Calculated properties

| crystal | symmetry | system | functional | result |
|---|---|---|---|---|
| ordered InSe₀.₅S₀.₅ | P2₁/m, monoclinic | nanosheet, number of layers: 2 | PBE+D3(BJ) | mean nearest-neighbour distance 2.613 Å; thickness between the outermost atoms 7.930 Å; average layer spacing d_avg 4.522 Å |
| AuInSn | P3m1, trigonal | (112̄0) facet, slab thickness = 5.6 Å | PBE | mean nearest-neighbour distance 2.813 Å; height difference between the highest and lowest nuclei in the film 3.909 Å; closest atom–atom distance 2.802 Å |